Computed values

Crystal, Case, Theory, Remark, Result
"GaN (wurtzite), Sc content 33.3% of cation sites", "(0001) film at -3% biaxial strain, one quasi-random Ga32Sc16N48 cell, lowest unconstrained path found for polarization reversal in 48 formula units", r²SCAN+rVV10, not checked against measurements, polarization switching barrier 94.7 meV per formula unit
polar o-phase of HfO2 (Pca2₁), "(111) film at 0% biaxial strain, uniform polarization reversal with oxygen crossing the cation planes, through Pbcm", r2SCAN, not checked against measurements, polarization switching barrier 184.4 meV per formula unit; Ps = ΔP/2 along the c axis 69.3 μC/cm2